Computed values

a zinc selenide (110) [F-43m]/copper antimony disulfide (001) [Pnma] stack was studied in r2SCAN+rVV10 with HSE06 band edges, where its valence band offset E_v(ZnSe) − E_v(CuSbS2) equals -0.663 eV and its conduction band offset E_c(ZnSe) − E_c(CuSbS2) equals 0.0390 eV. a sodium oxide (110) [Fm-3m]/barium oxide (100) [Fm-3m] stack, lattice match 2 was studied in r2SCAN+rVV10 with HSE06 band edges, where its valence band offset E_v(Na2O) − E_v(BaO) equals -0.288 eV and its conduction band offset E_c(Na2O) − E_c(BaO) equals 0.0776 eV. Within r2SCAN+rVV10 with HSE06 band edges, a magnesium fluoride (110) [P42/mnm]/GaO2H(100) [Pnma] stack, lattice match 2 is found to have a valence band offset E_v(MgF2) − E_v(GaO2H) of -0.889 eV and a conduction band offset E_c(MgF2) − E_c(GaO2H) of 3.22 eV. Within r2SCAN+rVV10 with HSE06 band edges, a strontium fluoride (111) [Fm-3m]/HZO(001) [P21] [ferroelectric hafnia (100)] stack is found to have a valence band offset E_v(SrF2) − E_v(HfZrO4) of -2.63 eV and a conduction band offset E_c(SrF2) − E_c(HfZrO4) of 0.723 eV. Within r2SCAN+rVV10 with HSE06 band edges, a magnesium fluoride (110) [P42/mnm]/InGaO3(0001) [P63/mmc] stack is found to have a valence band offset E_v(MgF2) − E_v(InGaO3) of -2.16 eV and a conduction band offset E_c(MgF2) − E_c(InGaO3) of 4.18 eV. a ferric oxide (0001) [R-3c]/Mg4Ta2O9(0001) [P-3c1] stack was studied in r2SCAN+rVV10 with HSE06 band edges, where its valence band offset E_v(Fe2O3) − E_v(Mg4Ta2O9) equals 1.40 eV and its conduction band offset E_c(Fe2O3) − E_c(Mg4Ta2O9) equals -1.05 eV. a magnesium bromide (0001) [P-3m1]/zirconium disulfide (0001) [P-3m1] stack was studied in r2SCAN+rVV10 with HSE06 band edges, where its valence band offset E_v(MgBr2) − E_v(ZrS2) equals -0.965 eV and its conduction band offset E_c(MgBr2) − E_c(ZrS2) equals 2.82 eV. a magnesium oxide (100) [Fm-3m]/aluminum tetraoxycarbide (010) [Cmc21] stack was studied in r2SCAN+rVV10 with HSE06 band edges, where its valence band offset E_v(MgO) − E_v(Al4CO4) equals 0.531 eV and its conduction band offset E_c(MgO) − E_c(Al4CO4) equals 2.01 eV. Within r2SCAN+rVV10 with HSE06 band edges, P-3m1 SrMg2Bi2(0001) on P-3m1 CaMg2Bi2(0001), fit 2 is found to have a valence band offset E_v(SrMg2Bi2) − E_v(CaMg2Bi2) of -0.0933 eV and a conduction band offset E_c(SrMg2Bi2) − E_c(CaMg2Bi2) of -0.0989 eV. Within r2SCAN+rVV10 with HSE06 band edges, a zinc oxide (10-10) [P63mc]/HZO(101) [P-1] [baddeleyite (-101)] stack is found to have a valence band offset E_v(ZnO) − E_v(HfZrO4) of 0.266 eV and a conduction band offset E_c(ZnO) − E_c(HfZrO4) of -2.58 eV. Within r2SCAN+rVV10 with HSE06 band edges, Pnma Li3PO4(110) on Pna21 MgSiN2(120), fit 2 is found to have a valence band offset E_v(Li3PO4) − E_v(MgSiN2) of -2.17 eV and a conduction band offset E_c(Li3PO4) − E_c(MgSiN2) of 0.209 eV. Within r2SCAN+rVV10 with HSE06 band edges, a boron nitride (0001) [P63/mmc]/yttrium fluoride (010) [Pnma] stack is found to have a valence band offset E_v(BN) − E_v(YF3) of 3.90 eV and a conduction band offset E_c(BN) − E_c(YF3) of -0.901 eV. Within r2SCAN+rVV10 with HSE06 band edges, a bismuth oxyiodide (001) [P4/nmm]/barium zinc oxysulfide (010) [Cmcm] stack is found to have a valence band offset E_v(BiOI) − E_v(BaZnOS) of -1.07 eV and a conduction band offset E_c(BiOI) − E_c(BaZnOS) of -2.43 eV. Fm-3m Ar(111) on Pnma LaGaO3(110) was studied in r2SCAN+rVV10 with HSE06 band edges, where its valence band offset E_v(Ar) − E_v(LaGaO3) equals -4.14 eV and its conduction band offset E_c(Ar) − E_c(LaGaO3) equals 0.765 eV. a strontium metavanadate (100) [Pnma]/lead sulfide (111) [Fm-3m] stack was studied in r2SCAN+rVV10 with HSE06 band edges, where its valence band offset E_v(SrV2O6) − E_v(PbS) equals -3.80 eV and its conduction band offset E_c(SrV2O6) − E_c(PbS) equals -0.0404 eV. Fm-3m ThO2(111) on P21/c La2Si2O7(001) was studied in r2SCAN+rVV10 with HSE06 band edges, where its valence band offset E_v(ThO2) − E_v(La2Si2O7) equals 0.706 eV and its conduction band offset E_c(ThO2) − E_c(La2Si2O7) equals -0.211 eV.